First-principles data

With PET-OMat-S (machine-learned potential), we obtain for TaMoIr4Co2 (Pm) (1 + 1 superlattice) a bulk modulus K of 285 GPa.